compound, symmetry, case, functional, conduction band minimum below the vacuum level [eV]
Sr2ScBiO6, P21/c, "(010) surface, 5.8 Å film", r2SCAN, 3.5
cadmium zinc sulfide Cd₄ZnS₅, -, "thin film exposing the (010) face, thickness ≈ 10 Å, indexed as {110} in the underlying cubic cell, Te substituted for the outermost S", LDA, 4.3
TiS₂I₂, C2/m, "ultrathin sheet, 3-layer", LDA, 5.3
CuC₂NH₂Br, P1̄, "ultrathin sheet, 2-layer", HSE06+D3, 3.3
Cd₂Zn₃S₂Te₃(112̄0) surface, R3m, 8.4 Å slab, HSE06, 3.5
calcium bismuth fluoride CaBi₂F₈, -, "thin film exposing the (100) face, ≈8-Å-thick layer with the outermost F substituted by Cl, indices in the ordered crystal's lattice basis", PBEsol, 4.8
strontium calcium oxide Sr₄CaO₅, I4/m, "(001) face, 7.6 Å slab", PBEsol, 1.1
calcium thallium bromide CaTlBr₃, -, "substitutional In impurity at the Ca site in a sheet, site fraction 1/6", HISS, 4.1
Cd₂STe(010) surface, Pmc2₁, 7.5 Å slab, PBEsol, 4.2
magnesium lead tin sulfide MgPb₂Sn₂S₅, R3m, "(112̄0) face, 6.0 Å slab", PBEsol, 4.0
NaCaClBr₂(100) surface, Cmcm, 4.1 Å slab, r2SCAN, 2.4
PbSnSSe(101̄0) surface, R3̄m, 6.0 Å slab, WC, 4.1
RbPS₃(110) surface, Immm, 16.1 Å slab, r²SCAN+D3(BJ), 3.2
BaTiS4, C2/c, "(110) surface, 12.7 Å film", HSE06, 3.1
Mg₂Zn₃Se₄Te(112̄0) surface, R3m, 6.2 Å slab, HSEsol+SOC, 3.3
Ge6SiC, Cm, "(010) surface, 9.4 Å film", r2SCAN, 4.6
ScSbO₄(001) surface, P2₁/c, 13.2 Å slab, LDA, 5.0
barium tin telluride BaSn₅Te₆, C2/m, "(010) face, 13.6 Å slab", r2SCAN, 4.3
magnesium zinc oxide Mg₂ZnO₃, Cmc2₁, "(100) face, 9.8 Å slab", HLE17, 3.1
Cd3Hg2SeTe4, R3m, "(11-20) surface, 4.5 Å film", PBEsol, 3.6
SrH₄N₂(110) surface, I4₁/amd, 9.6 Å slab, PBEsol, 1.9
Ga5N2P3, Imm2, "(100) surface, 5.4 Å film", HSEsol, 4.3
barium zinc titanium selenide BaZnTiSe₄, P4/nbm, "(101) face, 9.6 Å slab", mBEEF, 3.8
Cs₂AsF₅(100) surface, I4mm, 16.5 Å slab, r2SCAN, 1.3